With r2SCAN+rVV10 with HSE06 band edges, we obtain for a film of CuAu (101) on orthorhombic perovskite-structured LaInO3 (100) an E_c − E_F at the interface of 1.49 eV.
With r2SCAN+rVV10, we obtain for a film of BiPO4 (10-10) (P3121) on CuGaS2 (101) (I-42d) a minimum interfacial distance of 1.85 Å.
With DFT-r2SCAN, we obtain for a film of V3B2 on ZnO (000-1) an interface energy per unit area of -0.34 J/m^2.
With DFT-r2SCAN, we obtain for Ir3Au on a-HfO2 (remark: a learned potential made the glass) a metal work function after separation from the dielectric of 4.994 eV and a work of adhesion W_ad for rigid separation of 1.011 J/m^2.
Calculations on a film of TiGe2 on α-Ga2O3 (0001) with r2SCAN with HSE06 band edges (remark: this method failed its lab check) yield an E_c − E_F at the interface of 0.43 eV and an E_F − E_v at the interface of 4.20 eV.
Calculations on I-42d AgAlTe2(110) on P63/mmc Al5C3N(0001) with r2SCAN+rVV10 with HSE06 band edges yield a VBO (AgAlTe2 relative to Al5C3N) of 0.69 eV and a CBO (AgAlTe2 relative to Al5C3N) of 0.35 eV.
With r2SCAN+rVV10 with HSE06 band edges, we obtain for TaTe4 (100) (P4/mcc) on GaAs (110) (F-43m) (remark: this method failed a lab check: a barrier's change between two metals on one substrate) an E_c − E_F at the interface of 0.67 eV and an E_F − E_v at the interface of 0.63 eV.
With DFT-r2SCAN, we obtain for the junction between (010)-oriented NiGe and (001)-oriented Ge (remark: an idealized interface; this method failed its lab check) an n-type Schottky barrier height of 0.35 eV and a Schottky barrier height to p-type material, φ_Bp of 0.01 eV.
Calculations on monolayer TiS3 contacted by Pb (111) with r2SCAN+rVV10 yield a work of adhesion W_adh for rigid separation of 0.500 J/m^2, an interfacial spacing of 3.228 Å, a work function Φ of the contact of 3.810 eV and a sheet-induced vacuum level shift of 1.131 eV.
With DFT-r2SCAN, we obtain for largely disordered PtZr on a-ZrO2 (remark: a learned potential made the glass) a metal work function after separation from the dielectric of 3.446 eV and a work of adhesion W_ad for rigid separation of 3.955 J/m^2.
Calculations on P-3m1 Sc2C(01-11) on Pnma Ni2Si(100) with r2SCAN+rVV10 yield an interfacial work of separation of 3.56 J/m^2, a minimum interfacial distance of 1.88 Å and a contact potential difference of -1.42 eV.
With r2SCAN+rVV10 with HSE06 band edges, we obtain for 4H SiC (11-20) on top of AlGa3N4 (010) (Cm) [wurtzite (11-20)] a VBO (SiC relative to AlGa3N4) of 1.13 eV and a CBO (SiC relative to AlGa3N4) of 0.54 eV.
With DFT-r2SCAN, we obtain for Bi substituting for Si at the PtSi(001)/Si(001) interface (sheet concentration of 0.84×10¹⁴ atoms/cm²) (remark: the Fermi level reaches a band edge; an idealized interface; this method failed its lab check) a Δφ_Bn, doped minus clean interface of -0.17 eV.
With r2SCAN with HSE06 band edges, we obtain for largely disordered Re3Y on amorphous Al2O3 with 2 O/nm² between them (remark: a learned potential made the glass; doubtful) an E_F − E_v at the interface of 4.807 eV.
Calculations on crystalline Pd3Mo on a-Al2O3, interfacial oxygen 7 nm⁻² with DFT-r2SCAN (remark: a learned potential made the glass; this method failed its lab check) yield an effective metal work function of 5.841 eV.
Calculations on Mo3Si (100) (Pm-3n) on SiO2 (001) (P41212) with r2SCAN+rVV10 with HSE06 band edges (remark: this method failed a lab check: a barrier's change between two metals on one substrate) yield an E_c − E_F at the interface of 2.76 eV and an E_F − E_v at the interface of 4.79 eV.